β-Ga2O3 (C2/m), interstitial N, charge -1, on the O site with 3 Ga at 1.84 to 1.94 Å by r2SCAN meta-GGA -> Bader charge on a single O atom at 0.7 Å from the defect centre -0.91 e, Bader charge on a single Ga atom at 2.2 Å from the defect centre 1.83 e, average net Bader charge of 2 gallium atoms at a distance of 2.3 Å from the defect centre 1.93 e, average net Bader charge of 2 gallium atoms at a distance of 2.5 Å from the defect centre 1.95 e, average net Bader charge of 2 oxygen atoms at a distance of 2.6 Å from the defect centre -1.30 e, average net Bader charge of 2 oxygen atoms at a distance of 2.8 Å from the defect centre -1.29 e
Mo(110)/a-Al2O3/Mo(110) stack with 6.2 extra O atoms per nm², O atom (bonded to 3 Al at 1.95 to 2.02 Å and 2 Mo at 2.41 to 2.50 Å; 2.7 Å from the defect's centre; 2.2 Å into the amorphous Al2O3 from the electrode's outer plane) at an O vacancy (1.2 Å outside the electrode's outer plane) in a stack by r2SCAN meta-GGA (remark: one small model of the interface; the stack has a lower, rebuilt form) -> ground-state Bader charge of O -1.58 e, electron gain on the core-hole atom in bands within about 1 eV of the Fermi level -0.02
bare AlN(10-10) surface, O atom (in C2H5O; bonded to C, and to Al of the surface) of reacted EtOH (split into C2H5O (on Al) and H (on N)), areal coverage of 1.08 per square nanometer by r²SCAN on r²SCAN+rVV10 geometries (remark: other products may be lower) -> ground-state Bader charge of O -1.41 e, Bader charge on O in the core-hole state, including the charge of the hole -0.78 e, number of electrons gained by the adsorbate on core-hole formation from Bader analysis, which overestimates the charge transfer 0.16
α-quartz SiO2 (P3221), As on Si's site next to Ge on Si's site, charge +1 by r2SCAN meta-GGA -> Bader charge on a single O atom at 0.7 Å from the defect centre -1.19 e, Bader charge of one O atom 2.3 Å from the defect center (lower value of the 2 types at that distance) -1.44 e, partial charge q from Bader analysis of one O atom 2.3 Å away from the defect center, the higher in signed value of 2 types there -1.33 e, Bader charge of one O atom 2.7 Å from the defect center (lower value of the 2 types at that distance) -1.44 e, partial charge q from Bader analysis of one O atom 2.7 Å away from the defect center, the higher in signed value of 2 types there -1.33 e, Bader charge of one O atom 2.9 Å from the defect center (lower value of the 2 types at that distance) -1.43 e
pristine (001) facet of m-HfO2, surface O atom (bonded to 2 Hf; level with the adsorbate-free surface's top heavy atom) beside intact adsorbed pyridine, areal coverage of 0.95 per square nanometer by r²SCAN on r²SCAN+rVV10 geometries (remark: the surface is metastable, as it has a lower form; a bond of the surface opens) -> ground-state Bader charge of O -1.24 e, Bader charge on O in the core-hole state, including the charge of the hole -0.74 e
clean (0001)-oriented α-Al2O3 surface, O atom (in C2H3O2; bonded to C, and to Al of the surface) of reacted acetic acid (split into C2H3O2 (on Al) and H (on O)), areal coverage of 0.73 per square nanometer by r²SCAN on r²SCAN+rVV10 geometries (remark: other products may be lower) -> ground-state Bader charge of O -1.37 e, Bader charge on O in the core-hole state, including the charge of the hole -0.76 e, number of electrons gained by the adsorbate on core-hole formation from Bader analysis, which overestimates the charge transfer 0.11
clean amorphous InGaZnO4 surface, O atom (bonded to C; one of 5 alike) of intact adsorbed Mo(CO)6, areal coverage of 0.86 per square nanometer by r²SCAN on r²SCAN+rVV10 geometries (remark: one small patch, and a learned potential made the glass) -> ground-state Bader charge of O -1.12 e, Bader charge on O in the core-hole state, including the charge of the hole -0.66 e, number of electrons gained by the adsorbate on core-hole formation from Bader analysis, which overestimates the charge transfer 0.09, spread of the O 1s initial-state shifts across like atoms (highest minus lowest) 0.25 eV
anatase TiO2 (I41/amd, no. 141), vacancy-H pair (V_{Ti}–H_{i}), charge -3, atom: O with 1 H at 0.99 Å and 2 Ti at 1.97 Å, 1.0 Å from the defect by r2SCAN meta-GGA -> ground-state Bader charge of O -1.27 e, change in O Bader charge relative to the perfect crystal -0.11 e
hydroxyl-covered monoclinic ZrO2(-111) with a bridging OH density of 4.5 × 10¹⁴ cm⁻², surface O atom (bonded to 3 Zr, and to Mo of the adsorbate; 1.1 Å below the adsorbate-free surface's top heavy atom) beside the adsorbed product of the step O-H* + MoO2Cl2 → O-MoO2Cl* + HCl, areal coverage of 0.75 per square nanometer by r²SCAN on r²SCAN+rVV10 geometries (remark: the product may have lower forms) -> ground-state Bader charge of O -1.30 e, Bader charge on O in the core-hole state, including the charge of the hole -0.83 e
hydroxyl-terminated wurtzite ZnO(0001) with bridging OH at a surface density of 5.6 nm⁻², surface O atom (bonded to H and 3 Zn; level with the adsorbate-free surface's top heavy atom) beside the adsorbed product of the step OH* + EtSH → SEt* + H2O, areal coverage of 0.92 per square nanometer by r²SCAN on r²SCAN+rVV10 geometries (remark: the slab has an unscreened polarization field; the product may have lower forms) -> ground-state Bader charge of O -1.31 e, Bader charge on O in the core-hole state, including the charge of the hole -0.84 e
Ir(111) with one fcc-bound O atom per four top-layer Ir atoms (2×2 periodicity), surface O atom (bonded to Ir, and to C of the adsorbate; 0.8 Å above the adsorbate-free surface's top heavy atom) beside intact adsorbed CoCp(CO)2, areal coverage of 0.98 per square nanometer by r²SCAN on r²SCAN+rVV10 geometries (remark: partly dissociated, with a bond stretched by over 18%; at best metastable, as a reacted form is lower; a bond of the surface opens) -> ground-state Bader charge of O -1.06 e, Bader charge on O in the core-hole state, including the charge of the hole -0.70 e
cubic In2O3, substitutional Be impurity at the In site (Be_{In}), charge -1, on the In site with 6 O at 2.13 to 2.23 Å, atom: O with 3 In at 2.06 to 2.14 Å, 3.1 Å from the defect by r2SCAN meta-GGA -> ground-state Bader charge of O -1.26 e, change in O Bader charge relative to the perfect crystal 0.03 e